| crystal | space group | method | result |
|---|---|---|---|
| Cs2RbNpBr6 | P21/c | r2SCAN+U | abs(CQ) for Rb 2.76 MHz; highest zero-field quadrupole resonance frequency of the Rb nuclei 1.43 MHz |
| BiCu₂O₆As | Pnma, #62 | r2SCAN+U | abs(CQ) for As 53.4 MHz; highest zero-field quadrupole resonance frequency of the As nuclei 29.3 MHz |
| Ga₄Ag₅Mg₂ | Immm, #71 | r2SCAN | abs(CQ) for Ga 29.9 MHz; highest zero-field quadrupole resonance frequency of the Ga nuclei 14.9 MHz |
| RuPtSr₂O₆ | C2/m, #12 | r2SCAN | abs(CQ) for Ru 104 MHz; highest zero-field quadrupole resonance frequency of the Ru nuclei 29.8 MHz |
| PdLaAs | P6₃/mmc, #194 | r2SCAN | abs(CQ) for As 62.3 MHz; highest zero-field quadrupole resonance frequency of the As nuclei 31.2 MHz |
| AuNiCuO₄ | Imma, #74 | r2SCAN+U | abs(CQ) for Ni 22.5 MHz; highest zero-field quadrupole resonance frequency of the Ni nuclei 11.3 MHz |
| AlInS₃ | Cmc2₁, #36 | r2SCAN+rVV10 | abs(CQ) for Al 3.04 MHz; highest zero-field quadrupole resonance frequency of the Al nuclei 0.902 MHz |
| ZnPd₂Mg₃Y₃ | P6̄2m, #189 | r2SCAN | abs(CQ) for Zn 2.23 MHz; highest zero-field quadrupole resonance frequency of the Zn nuclei 0.668 MHz |
| NaMn(SCN)₃·3H₂O | P3̄, #147 | r2SCAN+rVV10 | abs(CQ) for N 1.60 MHz; highest zero-field quadrupole resonance frequency of the N nuclei 1.29 MHz; sulfur electric field gradient (Vzz) 20.8 ×10²¹ V/m²; ηQ(S) 0.15; abs(CQ) for S 34.9 MHz; highest zero-field quadrupole resonance frequency of the S nuclei 17.5 MHz |
| BaAlBi2 | P4/nmm | r2SCAN+rVV10 | abs(CQ) for Al 8.35 MHz; highest zero-field quadrupole resonance frequency of the Al nuclei 2.51 MHz |
| AlZr₅Sb₃ | P6₃/mcm, #193 | r2SCAN | abs(CQ) for Sb 84.3 MHz; highest zero-field quadrupole resonance frequency of the Sb nuclei 24.7 MHz |
| MoOF₂ | Immm, #71 | r2SCAN+U+rVV10 | abs(CQ) for O 0.520 MHz; highest zero-field quadrupole resonance frequency of the O nuclei 0.154 MHz; fluorine electric field gradient (Vzz) -8.72 ×10²¹ V/m²; ηQ(F) 0.91 |
| NiGaCrO4 | Imma | r2SCAN+U | abs(CQ) for Ga 6.47 MHz; highest zero-field quadrupole resonance frequency of the Ga nuclei 3.59 MHz; chromium electric field gradient (Vzz) -2.23 ×10²¹ V/m²; ηQ(Cr) 0.19; abs(CQ) for Cr 8.08 MHz; highest zero-field quadrupole resonance frequency of the Cr nuclei 4.07 MHz |
| Sn₂CuPtLa | P4/nmm, #129 | r2SCAN | abs(CQ) for Cu 10.9 MHz; highest zero-field quadrupole resonance frequency of the Cu nuclei 5.43 MHz |
| C9H4BrNS3 | C2/c | r2SCAN+rVV10 | abs(CQ) for Br 599 MHz; highest zero-field quadrupole resonance frequency of the Br nuclei 300 MHz |
| InPdZr₆ | I4/mmm, #139 | r2SCAN | abs(CQ) for In 196 MHz; highest zero-field quadrupole resonance frequency of the In nuclei 32.7 MHz |
| Pd₆RuNb₂ | C2/m, #12 | r2SCAN | abs(CQ) for Ru 89.6 MHz; highest zero-field quadrupole resonance frequency of the Ru nuclei 26.8 MHz |
| Mg₃CaSr₂ | P4/mmm, #123 | r2SCAN | abs(CQ) for Ca 0.622 MHz; highest zero-field quadrupole resonance frequency of the Ca nuclei 0.133 MHz |
| Mg₂Ca₁₀Ba | Fmmm, #69 | r2SCAN | abs(CQ) for Mg 2.83 MHz; highest zero-field quadrupole resonance frequency of the Mg nuclei 0.823 MHz |
| SnBiKS₃ | P2₁/m, #11 | r2SCAN+rVV10 | abs(CQ) for Bi 36.4 MHz; highest zero-field quadrupole resonance frequency of the Bi nuclei 6.03 MHz; tin electric field gradient (Vzz) -16.9 ×10²¹ V/m²; ηQ(Sn) 0.23 |
| SrMo(PO4)2 | P-1 | r2SCAN+U | abs(CQ) for Mo 4.77 MHz; highest zero-field quadrupole resonance frequency of the Mo nuclei 1.40 MHz |
| Zr₂CaSrO₆ | Cmmm, #65 | r2SCAN | abs(CQ) for Ca 4.15 MHz; highest zero-field quadrupole resonance frequency of the Ca nuclei 0.831 MHz; zirconium electric field gradient (Vzz) 2.03 ×10²¹ V/m²; ηQ(Zr) 0.51; abs(CQ) for Zr 8.65 MHz; highest zero-field quadrupole resonance frequency of the Zr nuclei 2.48 MHz |
| KCuPuS3 | Cmcm | r2SCAN | abs(CQ) for Cu 3.78 MHz; highest zero-field quadrupole resonance frequency of the Cu nuclei 2.03 MHz |
| BaAg2SiSe2S2 | C2 | r2SCAN+rVV10 | abs(CQ) for S 15.9 MHz; highest zero-field quadrupole resonance frequency of the S nuclei 8.78 MHz |